DFT results

PBEsol gives rhombohedral Sc$_2$Mn$_3$Fe (space group R-3m, no. 166) an aggregate shear-wave velocity V$_S$ of 2.746 km s⁻¹ and a θ$_D$ from elastic constants of 388.2 K.

PBEsol predicts that monoclinic MgAl$_2$GeN$_4$ (space group Pm, no. 6) has an aggregate shear-wave velocity V$_S$ of 5.038 km s⁻¹ and a θ$_D$ from elastic constants of 747.4 K.

PBEsol gives monoclinic Li$_2$CaI$_4$ (space group C2/m, no. 12) an aggregate shear-wave velocity V$_S$ of 1.185 km s⁻¹ and a θ$_D$ from elastic constants of 120.5 K.

PET-OMat-S (machine-learned potential) predicts that monoclinic AgAuNi$_{10}$ (space group C2/m, no. 12) has an aggregate shear-wave velocity V$_S$ of 2.621 km s⁻¹ and a θ$_D$ from elastic constants of 382.9 K.

PET-OMAD-S (machine-learned potential) predicts that orthorhombic PdPt$_3$S$_4$ (space group Fmmm, no. 69) has an aggregate shear-wave velocity V$_S$ of 1.686 km s⁻¹ and a θ$_D$ from elastic constants of 215.6 K.

PET-OMAD-S+D3(BJ) (machine-learned potential) gives AgCuCdGeSeS₃ (space group P1) an aggregate shear-wave velocity V$_S$ of 1.875 km s⁻¹ and a θ$_D$ from elastic constants of 229.2 K.

PBEsol gives tetragonal EuFeGe$_3$ (space group I4mm, no. 107) an aggregate shear-wave velocity V$_S$ of 2.407 km s⁻¹ and a θ$_D$ from elastic constants of 306.4 K.

PBEsol gives monoclinic Li$_2$CdSiSe$_3$Te (space group Cm, no. 8) an aggregate shear-wave velocity V$_S$ of 1.774 km s⁻¹ and a θ$_D$ from elastic constants of 203.1 K.

PBEsol predicts that InAl4PSb4 (space group I-4) has an aggregate shear-wave velocity V$_S$ of 2.596 km s⁻¹ and a θ$_D$ from elastic constants of 283.6 K.

PBEsol predicts that TlRbBi2S4 (space group C2) has an aggregate shear-wave velocity V$_S$ of 1.189 km s⁻¹ and a θ$_D$ from elastic constants of 127.9 K.

PBEsol predicts that monoclinic Li$_2$YBiTe$_4$ (space group P2/m, no. 10) has an aggregate shear-wave velocity V$_S$ of 1.850 km s⁻¹ and a θ$_D$ from elastic constants of 201.3 K.

PBEsol gives Cd2ZnSeTe2 (space group Imm2) an aggregate shear-wave velocity V$_S$ of 1.706 km s⁻¹ and a θ$_D$ from elastic constants of 183.7 K.

PBEsol predicts that monoclinic Li$_2$Pb$_2$S$_3$ (space group C2/m, no. 12) has an aggregate shear-wave velocity V$_S$ of 1.820 km s⁻¹ and a θ$_D$ from elastic constants of 213.8 K.

PET-MAD-S 1.6+D3(BJ) (machine-learned potential) gives monoclinic K$_2$ThSnSe$_3$S (space group Pm, no. 6) an aggregate shear-wave velocity V$_S$ of 2.236 km s⁻¹ and a θ$_D$ from elastic constants of 237.9 K.

PET-OMAD-S (machine-learned potential) gives Ca3Hf2ZrBi6 (space group C2/m) an aggregate shear-wave velocity V$_S$ of 1.739 km s⁻¹ and a θ$_D$ from elastic constants of 188.3 K.

PBEsol predicts that trigonal AlGeP (space group P3m1, no. 156) has an aggregate shear-wave velocity V$_S$ of 3.720 km s⁻¹ and a θ$_D$ from elastic constants of 443.8 K.